Simulation summary

Calculations on gaseous Zr(SH)3 (name: tris(sulfanyl)zirconium) with B2GP-PLYP-D3(BJ)//ωB97X-D3(BJ) (remark: not checked against measurements) yield an ionisation energy (vertical) of 7.27 eV, an adiabatic ionization potential of 6.91 eV, a vertical electron affinity of 1.20 eV, an adiabatic electron affinity (rearranged anion) of 3.42 eV and a vertical electron detachment energy of the rearranged anion of 4.70 eV.
Calculations on gaseous Ni(CO)3(CNMe) (name: tricarbonyl(methyl isocyanide)nickel) with PBE0-D3(BJ)//ωB97X-D3(BJ) (remark: not checked against measurements; the double hybrid and the other functionals disagree) yield an ionisation energy (vertical) of 7.59 eV and an adiabatic ionization potential of 7.13 eV.
Calculations on gaseous SnH3(NHMe) (name: trihydrido(methylamido)tin) with PBE0-D3(BJ)//ωB97X-D3(BJ) (remark: not checked against measurements) yield an ionisation energy (vertical) of 8.53 eV and an adiabatic ionization potential of 7.83 eV.
With ωB97M-V//ωB97X-D3(BJ), we obtain for gaseous InMePh (name: methyl(phenyl)indium) (remark: not checked against measurements) an ionisation energy (vertical) of 6.86 eV, an adiabatic ionization potential of 5.77 eV, a vertical electron affinity of 1.07 eV, an adiabatic electron affinity EA_ad of 1.55 eV and a vertical photodetachment energy of the anion of 1.85 eV.